DFT results

compound & space group & system & method & remark & result \\
\hline
reaction of [TiO(H₂O)₅]²⁺ with C₂H₄O₃ in water to give [Ti(C₂H₃O₃)(OH)(H₂O)₄]²⁺ and H₂O & - & ligand, in any protonation state: glycolate & r2SCAN-D4/SMD//B3LYP-D4 with no outer waters & not checked against measurements, and ωB97M-V/SMD's mean absolute error on binding constants is 9.3 log units & log K at 25 °C 1.7 \\
amorphous Ga-Zn oxide (Ga:Zn = 1:5) & - & Zn atom (neighbours O at 1.89, 2.00, 2.01 and 2.14 Å; nearest metal Ga at 2.97 Å; 2.6 Å from the defect) at interstitial H (charge +1; as a hydroxyl; nearest metals Zn at 2.6 Å, Zn at 2.6 Å, Zn at 2.7 Å, Zn at 3.1 Å and Ga at 3.4 Å) & HSE06 ΔSCF on r2SCAN geometries & not checked against measurements; a learned potential made the glass; includes a lasting rearrangement of the glass; without the cell's charged background, about 0.2 eV higher per unit of positive charge & Zn 2p core-level binding energy shift relative to the Zn average in the defect-free film 0.40 eV \\
(0001) surface of α-Al₂O₃, hydroxylated with 15.3 bridging OH per nm² & - & reaction O-SiH2(NHtBu)* + H2O → O-SiH2(OH)* + tBuNH2 (co-reactant's ligand exchange; following O-H* + SiH2(NHtBu)2 → O-SiH2(NHtBu)* + tBuNH2; the grafted Si is bonded to one O of the surface), computational cell spanning 1.37 nm^2 & transition-state theory on RPBE//r2SCAN+rVV10 & r2SCAN+rVV10 missed its lab check on barriers & log10 surface reaction rate constant (s⁻¹, from the adsorbed state, 300 °C) 1.3; log10 surface reaction rate constant (s⁻¹, from the adsorbed state, 400 °C) 2.8 \\
Pb monomer on Au(111) & - & - & transition-state theory on r2SCAN+rVV10 & this method missed its lab check on barriers; only a scale, as the barrier is under 3 kT & per-path rate constant for hopping in the lowest-barrier direction at 250 °C 1.2e+11 s⁻¹; per-path rate constant for hopping in the lowest-barrier direction at 400 °C 2e+11 s⁻¹ \\
IrO₂ (iridium oxide) & P4₂/mnm & phosphorus hopping between interstitial positions, slowest diffusion direction, parallel to the (001) plane & PBEsol + harmonic transition-state theory on rescaled r2SCAN geometries and vibrations & not checked against measurements; one saddle of the network is mostly a move of host atoms, with an assumed prefactor; most of the impurity would be trapped at vacancies, so a measured diffusivity would be lower; reaching this path from the most stable site may cost more & log10 of the diffusion coefficient in m²/s at 100 °C -43.2; log10 of the diffusion coefficient in m²/s at 400 °C -26.6; log10 of the diffusion coefficient in m²/s at 800 °C -18.9; Arrhenius activation energy E_a of diffusion at 400 °C 2.75 eV; log10 of the diffusion pre-exponential factor D_0 (m²/s) at 400 °C -6.0 \\
gaseous MnCp(CO)(CNMe) & - & name: carbonyl(cyclopentadienyl)(methyl isocyanide)manganese & ωB97M-V//ωB97X-D3(BJ) & a ground state's spin is unsure & positive-ion energy change on relaxing from the neutral's geometry -0.31 eV \\
4H-silicon carbide & - & point defect Tiᵢ, 4H, Q = +2, 2 unpaired e⁻, carrier–phonon scattering omitted, 1e20 cm⁻³ defects, trace/3 & r2SCAN + T-matrix and Boltzmann transport & this method missed its lab check on dopants that give free carriers; the defect's scattering is probably a little low; leaves out scattering by the defect's spin or reorientation & thermal conductivity (lattice part, 200 K) 377 W/mK; thermal conductivity (lattice part, 400 K) 153 W/mK; thermal conductivity (lattice part, 600 K) 102 W/mK \\
4H-SiC (P63mc) with Mn on 1.56% of the Si sites (7.6×10²⁰ cm⁻³) & - & periodic array of neutral dopants, site beside 4 C (quasi-cubic), at the undoped r2SCAN lattice, site symmetry 3m, no spin-orbit coupling & HSE06 on r2SCAN geometries & not checked against measurements; another form is close in energy, and other methods may prefer it & energy shift of the lowest minority-spin split CBM level relative to the undoped host -0.043 eV; spectral weight w of the lowest-lying sublevel of the minority-spin conduction-band edge 81 %; doping-induced energy shift of the second-lowest CBM sublevel, minority spin 0.068 eV; spectral weight of the next-to-lowest minority-spin level formed by the splitting of the bottom of the conduction band 12 % \\
Rh(CH₂CHCH₂)(CO)₂* → Rh(CH₂CHCH₂)(CO)* + CO* over RhAl(110) terminated by Al and Rh, CH₂CHCH₂ precoverage 2.0 nm⁻² & - & periodic surface cell of 1.01 square nanometres & harmonic transition-state theory on RPBE//rev-vdW-DF2 & may be too fast, as any rise to the separated fragments isn't counted & decadic logarithm of the forward rate coefficient in s⁻¹ at 200 °C 12.8; decadic logarithm of the forward rate coefficient in s⁻¹ at 300 °C 12.9; decadic logarithm of the forward rate coefficient in s⁻¹ at 400 °C 13.0; log10 of the reactive uptake coefficient at 300 °C, excluding site blocking by the layer -1.1 \\
Rh on one N site 4.3 Å below the TiN(100) surface & - & - & r2SCAN+rVV10 on rescaled rev-vdW-DF2 geometries & the same calculation in rev-vdW-DF2 missed its lab check on pure metals & substitutional energy of Rh in place of N (Rh from bulk Rh, N to NH₃ gas − 3/2 H₂) 6.39 eV \\
uncovered (111) face of In₂O₃ in its bixbyite form & - & Zr atom (in Cl3Zr; bonded to 3 Cl, and to 3 O of the surface) of reacted ZrCl4 (split into Cl3Zr (on In and O) and Cl (on In)), adsorption density 0.56 nm⁻² & HSE06 ΔSCF on r2SCAN+rVV10 geometries & its lab check passed, but had no case like this; its calibration, in a metal, may not carry over; other products may be lower; less sure for a transition metal in a compound & Zr 3d5/2 BE (vs. E_vac of the adsorbate-free surface, one-point calibration to experiment) 187.44 eV \\
saddle point for the gas-phase WOF₄ + SiCl(CH₃)₃ → WOClF₃ + SiF(CH₃)₃ ligand-exchange reaction & - & singlet-state reaction & ωB97X-D3(BJ) & - & distance between the W and F atoms of the bond being broken 2.09 Å; MBO of the breaking W–F bond 0.42; distance between the Si and Cl atoms of the bond being broken 2.46 Å; MBO of the breaking Si–Cl bond 0.50; incipient W–Cl bond distance 2.42 Å; forming-bond W-Cl Mayer BO 0.68 \\
additional titanium atom in the amorphous W₂C matrix & - & optimized from starting points in the largest free-volume pockets, avg. over sites & RPBE on r2SCAN geometries & the same calculation in r2SCAN missed its lab check; a learned potential made the glass; the glass settled further at some sites; other atoms move most in some hops; an estimate, as the glass settled further at some sites; some hops end in hardly any well; single hops understate the barrier to diffusion & solution energy at the easiest hop's saddle against bulk Ti 2.39 eV \\
bare β-Si3N4(0001) & - & C atom (bonded to 2 H, N and C; C-N 1.50 Å, C-C 1.52 Å) of intact adsorbed Zr(NEtMe)4, coverage 0.67 per nm² & HSE06 ΔSCF on r2SCAN+rVV10 geometries & not checked against measurements; the surface is metastable, as it has a lower form; partly dissociated, with a bond stretched by over 18% & ΔE_B C 1s (ref. C bonded to 2 H, N and C in gaseous TEMAZ) -0.15 eV \\
bare Ru(0001) surface & - & band of the antisymmetric W-F stretch of F bonded to Ru and W (the higher in wavenumber of 2 such; one mode per cell) at the reacting site before the step WF5* → WF4* + F* (earlier: WF6 dissociates at its bond to F), slab model with a cell area of 1.0 nm² & r2SCAN+rVV10 & such values missed their lab check in r2SCAN+rVV10 & wave number (harmonic) 483 cm⁻¹ \\
the aqueous cleavage of the Si-N bond of SiF3-N(CH3)SiH3 (a cluster model of SiCN) by F⁻ & - & 3 further explicit waters, etchant at 1 mol/L, associative path & PBE0-D3(BJ)/SMD//B3LYP-D4 & this method missed its lab check; no saddle was found, so a constrained structure stands in for it; in ωB97M-V/SMD it lies below a neighboring minimum, so is no barrier from that side & ΔG_TS1 relative to the sum of the isolated reactants (Si–F bond making, T = 25 °C) 35.3 kJ/mol \\
Re_3 cluster on the clean ZrN(100) surface & - & before reaction with the surface & RPBE & the same calculation in r2SCAN+rVV10 missed its lab check; the program warned about an electronic state & heaped or upright minus flat-lying energy difference 0.66 eV \\
interstitial O near the interfaces of Hf₀.₅Zr₀.₅O₂ on an interfacial SiO₂ layer on Si(001) & - & 1.9 Å into the amorphous Hf0.5Zr0.5O2 from interface 3, the second interface of SiO2 with Hf0.5Zr0.5O2, bonded to 1 Hf + 1 O + 1 Zr at charge 0, bonded to 1 Hf + 1 Zr at charge -2 & DFT (r2SCAN) & one site in one model; one charge is only metastable; includes a wider rearrangement of the stack; the defect moves or rebonds away from this site; not converged with the cell's size; its depth differs with its charge; the same calculation in HSE06 missed its lab check & defect level (0/-2) above E_V of silicon -1.79 eV \\
adsorbed SiI₂ on the Si-terminated (101̄2) surface of TaSi₂ at a preadsorbed Si coverage of 15.7 atoms nm⁻² & - & periodic surface cell of 1.53 square nanometres & rev-vdW-DF2 & the surface itself rearranges; the layer rearranges into a lower form than its reference; the layer is metastable & sum of net atomic Bader charges over the adsorbate -0.18 e; adsorption-induced work function change 0.17 eV; highest adsorbate normal-mode frequency (harmonic approximation) 353 cm⁻¹ \\
amorphous-phase Ga₂O₃ & - & O atom (neighbours Ga at 1.86 Å (which has 5 O), Ga at 1.88 Å (4 O), Ga at 2.01 Å (4 O); 2.1 Å from the defect) at an O vacancy (charge +2; the missing O was bonded to 3 Ga; nearest metals Ga at 1.9 Å, Ga at 2.2 Å, Ga at 2.9 Å, Ga at 3.0 Å and Ga at 3.2 Å), 1 eV smearing, energy calibration from the experimental ZnO peak position & r2SCAN with half a core hole & such values missed their lab check; a learned potential made the glass; includes a lasting rearrangement of the glass & O K-edge absorption onset at a cross section of 0.25 Mb 532.75 eV; intensity-weighted mean energy of the O K-edge absorption (528–548 eV) 539.06 eV; location of the 1st of 4 maxima in the O K-edge absorption cross-section 534.8 eV; photon energy of O K-edge absorption peak 2 of 4 537.7 eV; position of the 3rd of 4 oxygen K-edge X-ray absorption peaks 539.6 eV; location of the 4th of 4 maxima in the O K-edge absorption cross-section 542.9 eV \\
W on the Al site at the Σ11 (113)[11̄0] symmetric tilt GB in L1_2 Al₃Sc & - & areal solute density 0.9 atoms/nm² & RPBE & not checked against measurements & most-stable-site segregation energy, bulk Al₃Sc same-site reference, negative when bound -0.05 eV \\
gallium zinc oxide (amorphous, 2 Ga per 1 Zn) & - & O atom (neighbours Ga at 1.79 Å (which has 4 O), Ga at 1.82 Å (5 O); 3.53 Å from the defect) at an O vacancy with one H 3.0 Å away (charge -1; as H on metal; the missing O was bonded to 2 Ga and 2 Zn; the metals nearest to the vacant site are Ga at 1.1 Å, Ga at 1.7 Å, Zn at 2.5 Å, Ga at 3.2 Å and Zn at 3.4 Å) & LAK on r2SCAN geometries & such values missed their lab check; a learned potential made the glass; metals trap two of the electrons; includes a lasting rearrangement of the glass & ¹⁷O QCC (C_Q) -4.32 MHz; quadrupolar asymmetry parameter η_Q 0.78 \\
am-SiO₂ with a surface OH concentration of 4.1 per nm² & - & F atom (in a molecule with no bond to the surface; bonded to C; one of 6 alike) of intact adsorbed hexafluoroacetylacetone (enol), adsorption density 0.69 nm⁻² & PBEsol ΔSCF on r2SCAN+rVV10 geometries & not checked against measurements; one small patch, and a learned potential made the glass; the surface is metastable, as it has a lower form & core-level F 1s binding-energy shift relative to F bonded to C in gaseous Hhfac, a mean over 6 such atoms -0.56 eV \\
vitreous GeSe & - & one H2O molecule, solute at rest in its lowest-energy site in one amorphous cell, centred 2.83 Å from the nearest atom of the solute-free host, minimum solute–host separation r(H–Se) = 2.36 Å & r2SCAN+rVV10 & a learned potential made the glass & 7th highest harmonic vibrational wavenumber of the guest in the rigid glass 180 cm⁻¹; 8th highest harmonic vibrational wavenumber of the guest in the rigid glass 140 cm⁻¹; 9th highest harmonic vibrational wavenumber of the guest in the rigid glass 90 cm⁻¹ \\